According to HSE06 ΔSCF on r²SCAN+rVV10 geometries, a surface Hf atom (bonded to 6 O, and to Cl of the adsorbate; 1.8 Å below the adsorbate-free surface's top heavy atom; one of 2 alike) beside intact adsorbed SiMeCl3 on hydroxylated m-HfO2(-111) with terminal and bridging OH coverages of 2.3 and 2.3 nm⁻² (areal coverage of 0.76 per square nanometer) (remark: its lab check passed, but had no case like this; its calibration, in a metal, may not carry over; at best metastable, as a reacted form is lower; less sure for a transition metal in a compound) has a core-level Hf 4f7/2 binding energy (from the vacuum level of the adsorbate-free surface, calibrated to one measured line) of 21.38 eV.